Simulation summary

- Cs2 I6 Pd1 (I4/mmm): r²SCAN+rVV10 in-plane (ab) hole effective mass 1.1 m₀, mh* along c 1.5 m₀
- C12H12Br2N8 (C2/c): r²SCAN+rVV10 hole eff. mass (14° from ab-plane normal) 1.5 m₀, hole effective mass at 14° from the a axis 3.0 m₀, effective hole mass parallel to b 4.3 m₀
- Ba1 Co1 O6 Sr1 W1 (R3m): r²SCAN+U in-plane (ab) hole effective mass 5.1 m₀, mh* along c 8.0 m₀
- CsCmW2O8 (C2/c): r²SCAN mh* (∥ a) 10 m₀, effective hole mass parallel to b 18 m₀, hole effective mass mh* normal to the (001) plane 32 m₀
- Ba3 Ir1 La1 O9 Ru1 (P6_3mc): r²SCAN in-plane (ab) hole effective mass 3.1 m₀, mh* along c 12 m₀
- Al2 Se1 Te3 Zn1 (P1): r²SCAN+rVV10 hole effective mass at 10° from [110] 0.30 m₀, hole eff. mass (18° from ab-plane normal) 0.87 m₀, hole effective mass at 15° from [1−10] 4.5 m₀
- Ag1 K1 Se3 Zr1 (Cmcm): r²SCAN+rVV10 mh* (∥ a) 0.20 m₀, mh* along c 0.66 m₀, effective hole mass parallel to b 9.1 m₀
- F5 Ir1 Li1 (C2/c): r²SCAN mh* along c 1.8 m₀
- Eu1 K2 Nb5 O15 (Pbam): r²SCAN mh* along c 2.2 m₀, effective hole mass parallel to b 25 m₀, mh* (∥ a) 30 m₀
- K2 Np3 O12 V1 (C2/m): r²SCAN effective hole mass parallel to b 1.1 m₀, mh* (∥ a) 1.9 m₀
- C7H4N4S (P2_1/c): r²SCAN+rVV10 effective hole mass parallel to b 3.1 m₀, hole effective mass at 23° from [101] 3.5 m₀, hole effective mass at 20° from [10−1] 4.5 m₀
- PbCd2Cl6 (P-31m): r²SCAN+rVV10 in-plane (ab) hole effective mass 1.5 m₀, mh* along c 0.82 m₀